Computed values

r2SCAN meta-GGA predicts that Nb4V2C3 [P31m] has a cell parameter a of 5.293 Å, a unit cell dimension c of 4.846 Å, a density ρ of 7.196 g/cc, a mean nearest-neighbor separation of 2.105 Å and a closest atom–atom distance of 2.066 Å. r2SCAN meta-GGA predicts that Pd-site Pt (Pt_{Pd}) in TiPdTe4 [P-3m1] (1 of 4 replaced) has a density of states N(E) averaged over approximately EF ± 0.4 eV of 0.560 states/eV per atom. DFT-LDA gives a neutral Si vacancy (V_{Si}) in Ca3Ni4Si4 [I-43m] (periodic cell with 33 atoms) a density of states N(E) averaged over approximately EF ± 0.4 eV of 0.519 states/eV per atom. DFT (PBEsol) predicts that Sc2Rh6B [Fm-3m] has a wavenumber of the lowest-lying optical phonon at the Brillouin zone centre (negative if imaginary) of 122.0 cm^-1. r2SCAN meta-GGA gives Be3HgTe3S [R3m] a volume per atom of 23.3 Å³ per atom. r2SCAN meta-GGA gives the (1 1 0) surface plane of MgZn2Te3 [C2221] (17.7 Å thick) an electron affinity (EA) of 3.62 eV. DFT-LDA gives the (11-20) surface plane of Sc4RhAu2Ag [R-3m] (11.8 Å thick) (remark: doubtful: it includes the strain energy of another functional's geometry) an E_surf of 1.54 J/m2. LDA+U predicts that Zn substituting for N in CuBC4N4 [P-43m] (1 in 16) has a M_tot per cell of 3.002 Bohr magnetons and a maximum local spin moment of 0.898 Bohr magnetons. r2SCAN meta-GGA predicts that C-site P (P_{C}) (next to 3 Nb and 3 W) in Ta3Nb3W2C4 [P3m1] (1 of 16 replaced) has an energy of substitution of 1.84 eV. r2SCAN+rVV10 gives the (110) surface of LiTiFePt [F-43m] (8.3 Å film) (remark: doubtful) a density of states N(E) averaged over approximately EF ± 0.2 eV of 0.595 states/eV per atom, an electron spin polarization in an energy window around EF of -42.89 % and a maximum local spin moment of 2.991 Bohr magnetons. HSEsol+SOC predicts that the (11-20) surface plane of InAl3N4 [R3m] (4.8 Å thick) has an ionization energy of 5.73 eV. DFT (PBEsol) gives Zr2VCo2Cu [C2/m] a polycrystalline P-wave velocity of 5.822 km/s, a polycrystalline shear wave velocity of 3.007 km/s and an elastic Debye temperature θD of 414.2 K. optB88-vdW gives chalcopyrite CdSnP2 [I-42d] a volume per atom of 26.7 Å³ per atom. HSE06 hybrid DFT gives the (10-10) surface plane of Zr3Ir2RhGa3 [P-62m] (18.6 Å thick) (remark: doubtful) a density of states N(E) averaged over approximately EF ± 0.2 eV of 0.457 states/eV per atom. r2SCAN meta-GGA predicts that the (10-10) surface plane of ScNiAl [P-62m] (11.8 Å thick) has an E_surf of 1.94 J/m2. BEEF-vdW predicts that the (1 0 1) surface plane of MgZr5Zn4 [P4/mmm] (13.0 Å thick) has an E_vac − EF of 4.01 eV. HSE06 hybrid DFT predicts that Li4ZrTiO6 [C2] has a theoretical band gap Eg of 4.61 eV. r2SCAN meta-GGA gives Se substituting for N (site 1 of 2) in Al5N4As [Cm] (1 in 12) a density of states N(E) averaged over approximately EF ± 0.4 eV of 0.097 states/eV per atom. PET-OMat-S (machine-learned potential) gives the (101) surface of La4YGa5 [P4/mmm] (7.2 Å film) an E_surf of 0.85 J/m2. N12 predicts that Sr2RuAlO6 [Fm-3m] (remark: not the ground state; doubtful: the moment doesn't fit the electron count, so bands are partly filled on this k-mesh) has a theoretical occupied-unoccupied gap of 0.000 eV. PET-OMat-S (machine-learned potential) predicts that a neutral Sn vacancy (V_{Sn}) in Sr2InSn [Fm-3m] (32-site supercell, all Δμ = 0 relative to the elemental phases) has a defect formation enthalpy ΔHf of 1.37 eV. MACE-MPA-0 (machine-learned potential) gives the (0001) surface plane of Mn2Fe4Ni [R-3m] (13.9 Å thick) an E_surf of 2.10 J/m2. r2SCAN meta-GGA predicts that a slab cut parallel to the (010) plane of TlF (approximately 9 Å thick) has a theoretical band gap Eg of 3.25 eV. HSE06 hybrid DFT gives a neutral Be vacancy (12-fold site) in Be17Hf2 [R-3m] (38-atom cell) a density of states N(E) averaged over approximately EF ± 0.4 eV of 0.153 states/eV per atom.